Li2 O9 Ti4 in P21/m
functional: HSE06 hybrid DFT
E_form: -3.00 eV/atom

Pb8Cu2O9 in P1
functional: r²SCAN+U
E_form: -1.12 eV/atom

Be1 C4 Si4 in R3m
functional: r2SCAN meta-GGA
E_form: -0.10 eV/atom

Ag3 Sb1 Se4 in Pmn21
functional: HSE06 hybrid DFT
E_form: -0.21 eV/atom

As2 Li2 Si1 in Fdd2
functional: r2SCAN meta-GGA
E_form: -0.54 eV/atom

Dy2 S3 in R-3c
functional: r2SCAN meta-GGA
E_form: -2.40 eV/atom

Pt3 Te2 in R-3m
functional: r²SCAN+D4
E_form: -0.21 eV/atom

Na1 S4 Sn2 in R-3m
functional: r2SCAN meta-GGA
E_form: -0.65 eV/atom

Cr1 Ru1 V4 in Cmmm
functional: r2SCAN meta-GGA
E_form: -0.23 eV/atom

Mg3B4 in R-3m
functional: rev-vdW-DF2
E_form: -0.12 eV/atom

B2 Ba2 Hg1 O6 in Pbcn
functional: r²SCAN0
E_form: -2.50 eV/atom

As4 Cd1 Ge2 Zn1 in I-4
functional: r²SCAN+rVV10
E_form: -0.16 eV/atom

Tl4Pb2Bi in Immm
functional: r2SCAN meta-GGA
E_form: 0.00 eV/atom

Ni1 O2 Pt1 in I4122
functional: r²SCAN+U
E_form: -0.85 eV/atom

Ag1 Sb3 in R-3m
functional: r²SCAN+rVV10
E_form: 0.11 eV/atom

LaVO4 in I41/a
functional: r2SCAN meta-GGA
E_form: -3.27 eV/atom